Simulation summary

With HSE06 hybrid DFT, we obtain for GaSI (Pca21) a calculated band gap of 3.04 eV. Calculations on TaTiC₂ (R3̄m, rhombohedral) with the RPA on formation and cohesion (on r2SCAN's orbitals) yield a cohesive energy by the RPA of 7.60 eV per atom. With r2SCAN meta-GGA, we obtain for the (312) surface of Ni2B (I4/mcm) (no spin) a surface energy of 2.53 J/m². Calculations on the (100) surface of Mn3Pd7 (C2/m) with r2SCAN meta-GGA yield a work function of 4.31 eV. Calculations on SbSe2 (Cmc21) with r2SCAN+rVV10 yield a density of 5.80 g/cm³, an energy above competing phases of 16 meV/atom and a cohesive energy of 2.96 eV/atom. Calculations on Cd2ZnSe3 (Imm2) with r2SCAN+rVV10 yield a density of 5.56 g/cm³, an energy above competing phases of 8 meV/atom and a cohesive energy of 2.83 eV/atom. Calculations on V₄MgCu₃O₁₄ (P1, triclinic) with derived from the RPA on the spins' coupling (on r2SCAN+U's orbitals) (remark: too small to rank the orders) yield a lead of the best antiparallel order over parallel spins by the RPA of 4.4 meV per magnetic atom. With r2SCAN meta-GGA, we obtain for Au₄Ti (I4/m, tetragonal) a bulk modulus of 158 GPa. With r2SCAN meta-GGA, we obtain for the CoFe₆ (112̄6) surface (R3̄m, rhombohedral) a work function of 3.92 eV. Calculations on Mn₃Li₂F₈ (R3̄m, rhombohedral) (start: HSE06) with DFT (HSE06) yield a band gap of the HSE06 run from which G0W0 starts of 4.56 eV. Calculations on Mn₂₃Dy₆ (Fm3̄m, cubic) with r2SCAN meta-GGA yield a volume of 17.7 Å³ per atom. With HSE06 hybrid DFT, we obtain for Mg₃K₂F₈ (C2/m, monoclinic) a calculated band gap of 8.71 eV.